DFT results

Within transition-state theory on optB88-vdW//r2SCAN+rVV10, the reaction [C4H10O3P]H* + HfI4 → [C4H10O3P]HfI3* + HI at a full inhibitor layer of butylphosphonic acid (bound by BuPO3H2 → PC4H10O3* + ½ H2; 5.4 per nm²) on clean W(110) (10 Pa gas pressure, 1.48 nm² cell) (remark: not checked against measurements; from a constrained structure, not a true saddle; with estimated vibrations) is found to have a kB T² d ln k/dT for the reaction from the adsorbed state at 250 °C of 4.40 eV, a log k (base 10, k in s⁻¹) for the surface reaction from the adsorbed state at 250 °C of -30.3 and a log10 of the reactive sticking probability at 250 °C of -41.6.